Computed values

PBEsol gives the band of the bend of CH bonded to two C and Hf (the 4th highest in wavenumber of 5 such; 2 modes per cell) at the reacting site before the step O-Hf(C5H5)(OH)2* + H2O → O-Hf(OH)3* + CpH (earlier: HfCp(NMe2)3 binds at O-H and loses NMe2 as HNMe2, then H2O replaces the grafted group's NMe2 with OH, releasing HNMe2 (twice)) on α-cristobalite SiO2(101) with 4.9 single silanols per nm² (1.6 nm² cell) (remark: not checked against measurements) an IR intensity per cell with the field normal to the surface of 1.0 km/mol.